We ran r2SCAN on Ge→Al substitution at the NiGe(212)/Ge(001) junction interface (at a coverage of 1.55 × 10¹⁴ atoms cm⁻²) (remark: the Fermi level reaches a band edge; an idealized interface; this method failed its lab check) and found that its n-type Schottky barrier ΦBn is 0.36 eV and its p-type SBH is 0.00 eV.